{"formula": "W2S3Se", "sg": "No. 31", "case": "nanosheet, 1L", "xc": "DFT-LDA", "remark": "doubtful", "ionization potential [eV]": 5.65}
{"formula": "1T-PtSe2", "sg": "P-3m1", "case": "sheet, 2 layers", "xc": "DFT-LDA", "ionization potential [eV]": 5.15}